Simulation summary

## LiSr2RuO6 in Fm-3m, No. 225, neutral ruthenium-on-lithium antisite (Ru_Li), 40-atom host supercell
OFR2 results
DOS near E_F (about ±0.4 eV): 0.585 states/eV per atom

## SrPdTe in P-6m2, neutral Sr vacancy (site 1 of 2), 36-atom cell
DFT-r2SCAN results
DOS near E_F (about ±0.4 eV): 0.164 states/eV per atom